* BiSeCl (space group Pnma), (010) surface, 4.2 Å film: DFT (PBE) surface energy 0.2 J/m2
* B12P6As3BiSb2 (space group Pm), neutral V_{B} (site 7 of 9), pure-element reservoirs, 24-atom supercell: PET-MAD-S 1.6 (machine-learned potential) formation energy E_f 1.0 eV